{"compound": "monoclinic InSe2", "space_group": "C2/m", "method": "MACE-MPA-0+D3(BJ) (machine-learned potential)", "shear modulus (Hill average) [GPa]": 10.86, "Young's modulus (Hill average) [GPa]": 29.25, "Poisson's ratio (Hill average)": 0.346}
{"compound": "skippenite (Bi2Se2Te)", "space_group": "R-3m", "system": "O dopant on a Se site, 1 in 14", "method": "r²SCAN+D3(BJ)", "remark": "doubtful: two programs disagree under rVV10", "lattice constant c [Å]": 29.82}
{"compound": "tetragonal Al2GaInP4", "space_group": "I-4", "system": "neutral P vacancy, 32-atom cell", "method": "HSE06", "remark": "doubtful: the run may have ended in a false, metastable or unconverged electronic or spin state", "calculated widest gap near the Fermi level [eV]": 1.103, "net spin moment of the cell [μB]": 0.000, "largest spin moment on one atom [μB]": 0.000}
{"compound": "orthorhombic WV2TiN2", "space_group": "Imm2", "method": "SCAN+rVV10", "density of states within about 0.2 eV of the Fermi level [states/eV per atom]": 0.706}